Calculated properties

Formula, Case, Theory, Remark, ¹¹⁵In isotropic hyperfine coupling constant [MHz], A_min(¹¹⁵In) (hyperfine principal value of smallest magnitude) [MHz], ¹¹⁵In HFCC (intermediate-magnitude principal component) [MHz], Principal hyperfine parameter A_ii of ¹¹⁵In (largest in magnitude) [MHz]
a-InGaZnO4 at a low density of 5.53 g/cm³, "In atom (neighbours O at 2.05, 2.09, 2.16 and 2.21 Å; nearest metal Ga at 3.13 Å; 2.09 Å from the defect) at an O vacancy (charge +1; the missing O was bonded to 1 In, 1 Ga and 1 Zn; nearest metals Ga at 1.9 Å, In at 2.1 Å, Zn at 2.7 Å, Zn at 2.8 Å and Zn at 3.4 Å)", LAK on r²SCAN geometries, not checked against measurements; a learned potential made the glass; it may ionize in a larger cell; the isotropic part lacks core polarization; this form is never the stable one in HSE06, 844, 809, 812, 910